First-principles data

Formula, Space group, measured, Method, ΔEf [eV atom⁻¹]
AgTcZr2, P4/mmm, -, DFT-PBE, -0.3
ThInTe, P4/nmm, -, DFT-PBEsol, -0.8
SrKAs, P-6m2, -, DFT-HSE06, -0.6
KSr2NF2, P-3m1, -, r²SCAN+rVV10, -2.4
LiNa2SbSe3, P212121, -, r²SCAN+rVV10, -1.0
A15 IrMo3, -, -, DFT-PBEsol, -0.1
Bi2HfRb4S, Pm, -, r²SCAN+rVV10, -0.7
PtS2, Pnnm, PtS2 (P-3m1): formation enthalpy -26 kcal/mol (298 K), DFT-r2SCAN, -0.2
Ti2PoO6, P-31m, -, DFT-r2SCAN, -2.6
Ta2O3F4, P4/m, -, DFT-r2SCAN, -3.3
GaRbH4, F-43m, -, DFT-r2SCAN, -0.2
VInO4, I41/amd, -, DFT-r2SCAN, -2.2
ordered TeI0.5Br0.5, C2/m, -, HSE06+D3, -0.1
NbOBr2, C2, -, r²SCAN+rVV10, -1.8
MoO3·H2O, P21, MoO3(H2O) (phase not stated): formation enthalpy -1075 kJ/mol (298 K), DFT-PBEsol, -1.6
HfNbMo4, F-43m, -, DFT-r2SCAN, -0.1
Rh3ScO6, C2/m, -, DFT-r2SCAN, -1.5
Li5Cu2Ge2, P-3m1, -, DFT-PBE, -0.3
SnNaI3, R3c, -, r²SCAN+rVV10, -0.9
WPtO4, Cmmm, -, r²SCAN+rVV10, -1.5
TlSb2O3I, R3, -, r²SCAN+rVV10, -1.1
ordered In1.5Al0.5Se2.5S0.5, Pm, -, r²SCAN+rVV10, -0.8
TaAgSe2, P63mc, -, r²SCAN+rVV10, -0.6
Na2SO4, P-3m1, "Na2SO4 (orthorhombic, Fddd): formation enthalpy -330.9 kcal/mol", r²SCAN+rVV10, -2.0